With RPBE, we obtain for Rh self-diffusion along the Σ3 (111)[1-10] symmetric tilt grain boundary in fcc Rh (remark: the same calculation in r2SCAN missed its lab check) a vacancy formation energy E_v^f (Rh) of 1.53 eV and an E^f_SIA (Rh) of 5.90 eV.